First-principles data

compound & case & functional & remark & result \\
\hline
amorphous SiO2 with 4.1 OH per nm² & reaction Ru(tmm)(CO)3 → Ru(tmm)(CO)2* + CO (Ru(tmm)(CO)3 = tricarbonyl(trimethylenemethane)ruthenium), 1.45 nm² cell & r²SCAN+rVV10 & one patch of a glass that a learned potential made; the saddle may be that of another motion; the slab has a lower form & Bader charge of the reacting O atom at the transition state -1.49 e; Bader charge of the reacting Ru atom at the transition state 0.85 e; Bader charge of the reacting C atom at the transition state 1.20 e \\
bare amorphous HfO2 & ligand transfer O* + NbF5 → O-NbF4* + F*, which hands F to a top Hf atom (originally bonded to 5 O), 1.19 nm² cell & r²SCAN+rVV10 & one patch of a glass that a learned potential made & Bader charge of the reacting O atom at the transition state -1.21 e; Bader charge of the reacting Hf atom at the transition state 2.76 e; Bader charge of the reacting Nb atom at the transition state 3.03 e; Bader charge of the reacting F atom at the transition state -0.76 e \\
OH-terminated amorphous Al2O3 (7.2 OH nm⁻²) & reaction O-H* + MoCl5 → O-MoCl4* + HCl at a full inhibitor layer of HCOOH (bound by HCOOH + OH* → CHO2* + H2O; 4.5 per nm²), less one molecule per cell,, lateral cell area: 1.11 nm² & r²SCAN+rVV10 & one patch of a glass that a learned potential made; the slab has a lower form & Bader charge of the reacting O atom at the transition state -1.27 e; Bader charge of the reacting H atom at the transition state 0.51 e; Bader charge of the reacting Mo atom at the transition state 2.19 e; Bader charge of the reacting Cl atom at the transition state -0.48 e \\